At the optB88-vdW//rev-vdW-DF2 level, Al(CH3)3 adsorbed on Al-terminated θ-CuAl2(001) precovered with 8.2 Cl per nm² (1.46 nm² cell) (remark: a rough estimate, and no saddle; the path's top lies elsewhere) shows an E_pen through the adlayer (relative to the gas phase) of 0.23 eV.

At the r2SCAN+rVV10//rev-vdW-DF2 level, Al(CH3)3 adsorbed on Mo(110) precovered with 7.1 CH3 per nm² (1.12 nm² cell) (remark: a rough estimate, and no saddle; the path's top lies elsewhere) shows an E_pen through the adlayer (relative to the gas phase) of 0.23 eV.

At the optB88-vdW//rev-vdW-DF2 level, Ir(acac)(CO)2 adsorbed on Ir(111) precovered with 2.5 acac per nm² (1.61 nm² cell, acac: acetylacetonate) (remark: a rough estimate, and no saddle; the path's top lies elsewhere) shows an E_pen through the adlayer (relative to the gas phase) of 0.76 eV.

At the rev-vdW-DF2 level, Al(CH3)3* on Al/Ni-terminated NiAl(110) precovered with 7.5 Cl*/nm² (0.94 nm² surface supercell) (remark: a rough estimate, and no saddle) shows an E_pen through the adlayer (relative to the gas phase) of 0.15 eV.